{"formula": "perovskite yttrium scandate", "case": "H_i center, growth conditions giving the lowest defect formation energy", "xc": "r²SCAN with HSE06 band edges", "remark": "further charges may be stable", "formation energy with Fermi level at valence band top (charge +1) [eV]": -1.75, "formation energy with Fermi level at valence band top (charge -1) [eV]": 6.32}